Within HSE06, zirconium substituting for aluminum (Zr(Al)) in monoclinic AlNbO4 (substitution level 1/6) is found to have a theoretical widest band gap in the vicinity of the Fermi level of 3.710 eV, a theoretical E_LUMO − E_HOMO of 1.282 eV, a total spin moment per cell of 1 Bohr magnetons and a largest local magnetic moment (spin contribution) of 0.399 Bohr magnetons.